## CsPtH2F8 (P-1)
r²SCAN results
mh* (7° from a): 3.6 m_0
effective mass of holes at 11° to the ac-plane normal: 12 m_0

## Ni12P5 (I4/m)
r²SCAN results
ε2^inter(3 eV): 10
ε2^inter(5 eV): 7.2

## Y6FeSe2 (P-62m)
r²SCAN results
magnetization M: 0.11 μ_B/atom

## Sr2Pd2Sn3 (C2/m)
r²SCAN results
magnitude of CQ(Pd): 48.8 MHz
highest zero-field quadrupole resonance frequency of the Pd nuclei: 13.9 MHz